First-principles data

Task: estimate the r2SCAN result for SbNO [Cc].
Answer: V/N 20.1 Å^3/atom